Formula & Symmetry & Theory & Result \\
\hline
CCa₃Se & R3c & r2SCAN meta-GGA & ΔHf -0.76 eV atom⁻¹ \\
MnZn₂ & Fd3̄m & r2SCAN meta-GGA & bulk modulus B0 96 GPa \\
N₄P₂SSi & Pnma & r2SCAN+rVV10 & ΔHf -0.48 eV atom⁻¹ \\
MnFeO(PO4) & P4122 & r2SCAN+U & ΔHf -2.18 eV atom⁻¹ \\
Ca₅P₃ (001) & C2/m & r2SCAN meta-GGA & surface energy σ 0.74 J m⁻² \\
CaNTeY & R3m & HSE06 hybrid DFT & calculated band gap 0.59 eV \\
CaLa₂Se₆Zr & Pnnm & r2SCAN meta-GGA & ΔHf -2.08 eV atom⁻¹ \\
Li3Mn8O16 & Pm & r2SCAN+U & volumetric mass density 4.27 g/cm^3; energy above the convex hull of competing phases 31 meV atom⁻¹ \\
N₃Nb₂ & Immm & r2SCAN meta-GGA & ΔHf -1.11 eV atom⁻¹ \\
F₇LaNb & P2₁/c & r2SCAN+rVV10 & average volume per atom 13.5 Å3/atom \\
Ca4Cu2ZnSn5 & Pm & r2SCAN meta-GGA & −ΔE_rxn for N₂ uptake 1.36 eV per molecule; N₂ mass uptake (step 1) 0.9 % \\
CoGeMoSe₆ & P1 & r2SCAN+rVV10 & magnetic moment per atom 0.00 Bohr magnetons per atom \\